Simulation summary

O_Zr in ZrSi2(021) (Si-terminated, site depth 4.3 Å), axes c < a < b, O relaxes off the site by BEEF-vdW on rescaled rev-vdW-DF2 geometries (remark: the same calculation in rev-vdW-DF2 missed its lab check on pure metals) → energy to replace one zirconium atom with oxygen, using gaseous H2O minus H2 as the source and solid zirconium as the sink 4.19 eV, energy change on moving the impurity to this site from an equivalent site 4.6 Å below the surface -0.16 eV
bond-switching model of amorphous SiO2 at normal density, reaction Si-O + H2O → Si-OH + H-O of one molecule with one Si-O bond, one representative site, d(Si–O) = 1.6 Å, ∠Si–O–Si = 156°, attacked Si bound to 4 O, leaving O to 2 Si by r²SCAN+rVV10 (remark: the glass is a bond-switching model) → ΔE_ZPE (free gas + empty glass → pre-reactive complex) 0.09 eV, ZPE of the transition state minus that of the free gas and the empty glass 0.03 eV, ZPE correction to ΔE_rxn (relative to the separated gas molecule and glass) 0.10 eV
O-vacancy defect with H and F added, near the a-Al2O3/a-InGaZn4O7 heterointerface, depth in a-Al2O3 = 0.2 Å, relative to interface 1 by HISS (remark: one site in one model; shallow levels aren't counted) → equilibrium charge state for EF = E_VBM of a-InGaZn4O7 2 e, stable charge q with the Fermi energy at the amorphous InGaZn4O7 conduction-band edge 0.00 e
amorphous In-Zn oxide (In:Zn = 1:2), O atom (bonded to 2 In and 2 Zn; 3.50 Å from the defect) at an O vacancy holding two H (charge +2; as one H on metal and a hydroxyl; the missing O was bonded to 2 In and 2 Zn; nearest metals Zn at 2.0 Å, In at 2.1 Å, In at 2.6 Å, Zn at 3.0 Å and Zn at 3.0 Å) by LAK on r²SCAN geometries (remark: such values missed their lab check; a learned potential made the glass) → C_Q (e²qQ/h) of ¹⁷O 6.00 MHz
a shorted capacitor of wurtzite Al0.67Sc0.33N (0001) between Ir(111) electrodes, 8 cation planes thick, ordered alloy with zigzag chains of the rarer cation, fcc Ir strained to fit the film, abrupt single-domain model, at the interface that the polarization points toward by r²SCAN+rVV10 (remark: not checked against measurements) → areal density of Al(film)–Ir(electrode) contacts 14.5 per nm², shortest contact distance between film Al and electrode Ir atoms 2.55 angstrom, average contact length d_avg from aluminum in the film to iridium in the electrode 2.77 angstrom, areal density of Sc(film)–Ir(electrode) contacts 14.5 per nm², shortest contact distance between film Sc and electrode Ir atoms 2.66 angstrom, average contact length d_avg from scandium in the film to iridium in the electrode 3.20 angstrom
rhombohedral GaInZnO4 (R3m), B incorporated on the In sublattice, mean over crystal directions, ordered approximant, uncharged defect, boron relaxed out of the substitutional site, much like a close vacancy–interstitial pair by r²SCAN + T-matrix and Boltzmann transport (remark: this method missed its lab check; the real, disordered material conducts heat much less well) → lattice thermal conductivity (LTC) with 1 × 10^17 defects/cm^3 at room temperature 24.7 W/(m·K), lattice thermal conductivity at room temperature for a defect concentration of 1 × 10¹⁸ cm⁻³ 24.6 W/(m·K), phononic thermal conductivity at room temperature with 1 × 10¹⁹ defects per cubic centimetre 23.4 W/(m·K), 300 K lattice thermal conductivity at a defect density of 1E20 cm-3 17.3 W/(m·K), lattice thermal conductivity κL (300 K, 1e21 defects/cm³) 8.11 W/(m·K)
bixbyite In2O3 (Ia-3), S on O's site, charge +3, spin 1/2, about C1 symmetry, nucleus: S with 1 O at 1.59 Å and 3 In at 2.51 to 2.63 Å, part of the defect and with the most spin by HSE06 (remark: this charge is never the stable one; the isotropic part lacks core polarization) → ³³S HFC tensor principal component (smallest in magnitude) -27.2 MHz, sulfur-33 hyperfine interaction principal value of second-largest magnitude -31.2 MHz, ³³S HFC tensor principal component (largest in magnitude) 129 MHz
TiAl3-type Ga3Hf, (110) single crystal, transport along [1-11], fully diffuse surface scattering (p = 0) by r²SCAN + a Boltzmann size-effect model (remark: not checked against measurements; its bulk resistivity comes from a calculation that missed its lab check) → electrical resistivity as a 5 nm thin film at 295 K 23.1 μΩ-cm, electrical resistivity as a 10 nm thin film at 295 K 17.8 μΩ-cm, electrical resistivity as a 20 nm thin film at 295 K 14.9 μΩ-cm
cubic SnPd2Lu (Fm-3m), DFT-r2SCAN optimised crystal structure by r²SCAN → ballistic-limit conductance per cross-sectional area, current crossing the (001) plane 0.518 ×10¹⁵ S/m², ballistic-limit conductance per cross-sectional area, current crossing the (110) plane 0.548 ×10¹⁵ S/m², ballistic-limit conductance per cross-sectional area, current crossing the (111) plane 0.560 ×10¹⁵ S/m²
clean Cu(111) surface, H2O adsorbed on a full inhibitor layer of trichloro(propyl)silane (bound by Si(nPr)Cl3 → SiC3H7Cl2* + Cl*; 2.0 per nm²), in-plane cell area 1.48 nm², pressure of the gas 10 Pa by transition-state theory on r²SCAN+rVV10 (remark: this method missed its lab check on layers' densities and losses; includes a rearrangement of the surface) → log10(θ) at adsorption-desorption equilibrium for the intact molecule, 250 °C, reactions ignored -8.6
non-crystalline In–Ga–Zn oxide with [In]:[Ga]:[Zn] = 3:1:2, In atom (bonded to 5 O; 3.22 Å from the defect) at an O vacancy (charge 0; the missing O was bonded to 2 In and 2 Zn; nearest metals Zn at 1.7 Å, In at 2.0 Å, Zn at 2.3 Å, In at 2.5 Å and In at 3.2 Å) by r²SCAN (remark: not checked against measurements; a learned potential made the glass; it may ionize in a larger cell; with the core hole its sign may differ) → initial-state contribution to the In 1s binding energy shift from the average over In atoms in the defect-free film 0.37 eV, In 1s binding energy shift without final-state effects, relative to the same atom in the absence of the defect 0.12 eV
film of Al2O3 on SiO2-covered Si(001), model's 2 Si atoms bonded to three Si and one H in the Si in a stack by PBEsol on HSE06 geometries (remark: atoms' shifts narrowly missed their lab check; one small model of the interface; the frozen core made Si's shifts 12% too large in test molecules) → avg. initial-state Si 2p CLS vs. mean BE of interior Si -0.12 eV, minimum initial-state Si 2p core-level shift relative to the mean line inside the Si -0.30 eV, upper end of the range of initial-state Si 2p BE shifts from the mean line inside the Si 0.05 eV